Computed values

According to GGA-PBEsol, a 5-atom Ru cluster on CH3-terminated Si(111), with one CH3 per top-layer Si atom (most stable structure located, not reacted with the substrate) (remark: the same calculation in r2SCAN+rVV10 missed its lab check; may include a change of the surface itself; an atom lies within the surface; the lowest form lies wholly beneath the top layer; the flat form isn't level) has an energy per atom above the bulk-metal reference of 0.38 eV, a mean adsorption energy per atom relative to free atoms (positive = exothermic) of 7.39 eV and an energy to split into supported clusters of 3 and 2 atoms of 2.58 eV.

According to r2SCAN+rVV10, a supported Re_6 cluster on a single layer of WS2 (most stable structure located, not reacted with the substrate) (remark: this method missed its lab check) has an energy per atom above the bulk-metal reference of 3.31 eV and a mean adsorption energy per atom relative to free atoms (positive = exothermic) of 4.65 eV.

At the r2SCAN+rVV10 level, a cluster of 2 zinc atoms on an octahedrally coordinated (1T) SnS2 monolayer (most stable structure located, not reacted with the substrate) (remark: this method missed its lab check) shows an energy per atom above the bulk-metal reference of 0.91 eV and a mean adsorption energy per atom relative to free atoms (positive = exothermic) of 0.78 eV.

At the r2SCAN+rVV10 level, a 2-atom Pd cluster on bare RuO2(110) (lowest form found, unreacted with the surface) (remark: this method missed its lab check; the slab's magnetism may be an artefact; this method wrongly makes the bulk metal magnetic) shows an energy per atom above the bulk-metal reference of 1.53 eV.

At the r2SCAN+rVV10 level, 2-atom Co cluster on clean Ge(100), p(2×2) asymmetric-dimer reconstruction (lowest-energy configuration found, surface reaction allowed) (remark: this method missed its lab check; an atom lies within the surface; it reacts with the surface, and a lower structure may well be missing; the reference is hcp Co, though this method puts fcc lower) shows an energy per atom above the bulk-metal reference of 0.80 eV.

According to GGA-PBEsol, a 4-atom Au cluster on the bare InP(110) surface (most stable structure located, not reacted with the substrate) (remark: the same calculation in r2SCAN+rVV10 missed its lab check; rests on an intact structure that is metastable against reacting with the surface; the flat form isn't level) has an energy per atom above the bulk-metal reference of 0.55 eV, a mean adsorption energy per atom relative to free atoms (positive = exothermic) of 3.18 eV and an energy to split into supported clusters of 2 and 2 atoms of 0.04 eV.

According to GGA-PBEsol, Ti_3/m-HfO2(-111) with 2.3 terminal OH/nm² and 2.3 bridging OH/nm² (lowest-energy configuration found, surface reaction allowed) (remark: the same calculation in r2SCAN+rVV10 missed its lab check; it reacts with the surface, and a lower structure may well be missing) has an energy per atom above the bulk-metal reference of 0.86 eV and a mean adsorption energy per atom relative to free atoms (positive = exothermic) of 4.96 eV.

According to GGA-PBEsol, Fe3 cluster on Ti(0001) (most stable structure located, not reacted with the substrate) (remark: the same calculation in r2SCAN+rVV10 missed its lab check; rests on an intact structure that is metastable against reacting with the surface; the program warned about an electronic state; the slab's magnetism may be an artefact; its magnetic state differs between methods) has an energy per atom above the bulk-metal reference of 0.40 eV and a mean adsorption energy per atom relative to free atoms (positive = exothermic) of 5.26 eV.